Simulation summary

Compound  Symmetry  Functional  Result
Cr(O2)F2  C2/m  r2SCAN+rVV10  effective hole mass along the crystallographic c axis 0.36 m_e; mh* normal to the bc plane 18 m_e
monoclinic Rb2CrF8  C2/m, monoclinic  r2SCAN  effective hole mass along a direction tilted 5° from the c axis 40 m_e
Sc2RhPuO8  Cmmm  r2SCAN  effective hole mass along the crystallographic c axis 3.9 m_e; hole effective mass along [100] 6.3 m_e; effective mass of holes in the b direction 13 m_e
monoclinic Li2NiAlO4  P2/m, monoclinic  r2SCAN+U  effective mass of holes in the b direction 6.0 m_e; m* of holes at 9° from the a-axis 6.6 m_e; hole effective mass mh* at 9° from the (001) normal 22 m_e
triclinic KRuBr5  P-1, triclinic  r2SCAN+rVV10  hole mass 8° off the bc-plane normal 12 m_e; hole mass 14° off [01−1] 17 m_e; hole mass 26° off [011] 26 m_e
trigonal RbKBiF6  P-31c, trigonal  r2SCAN  in-plane (ab) hole effective mass 22 m_e
Na2UPuN4  P2/m  r2SCAN  effective hole mass along a direction tilted 17° from the c axis 2.4 m_e; effective mass of holes in the b direction 3.6 m_e; hole mass 17° off the bc-plane normal 6.9 m_e
triclinic RbFe2AuBr8  P-1, triclinic  r2SCAN+U+rVV10  hole effective mass at 17° from the normal to the ac plane 5.2 m_e; m* of holes at 16° from the a-axis 13 m_e; hole effective mass mh* at 12° from the (001) normal 17 m_e
monoclinic Cs8Au3I4  C2/m, monoclinic  r2SCAN+rVV10  effective mass of holes in the b direction 2.6 m_e; m* of holes at 10° from the a-axis 4.6 m_e; hole effective mass mh* at 10° from the (001) normal 6.2 m_e
monoclinic Li4SnOsO6  C2, monoclinic  r2SCAN  hole mass 9° off the bc-plane normal 6.8 m_e; effective mass of holes in the b direction 9.3 m_e; effective hole mass along a direction tilted 9° from the c axis 18 m_e
BaLa3Ti4O12  P1  r2SCAN+U  hole mass 7° off [110] 2.7 m_e; hole mass 5° off [1−10] 3.2 m_e; hole effective mass mh* at 5° from the (001) normal 15 m_e
orthorhombic Na2V3SeS6  Amm2, orthorhombic  r2SCAN  hole effective mass along [100] 2.3 m_e; effective hole mass along the crystallographic c axis 3.2 m_e; effective mass of holes in the b direction 4.4 m_e